DFT results

crystal; space group; functional; remark; energy of formation [eV per atom]
Nb3MoRu2; P4/mmm; PET-OMat-S (machine-learned potential); -; -0.18
GaScGe₂O₇; C2; r²SCAN+D3(BJ); doubtful: it includes the strain energy of another functional's geometry; -2.35